First-principles data

- tin(IV) oxide (SnO2) in C2/m: r2SCAN lattice parameter a 5.925 Å, lattice constant b 8.845 Å, length of lattice vector c 5.579 Å, D_calc 5.956 g/cm^3, mean NN distance 2.041 Å, conventional-cell β 120.4 deg; vs experiment: SnO2 (tetragonal, P42/mnm): density 7 g/cm³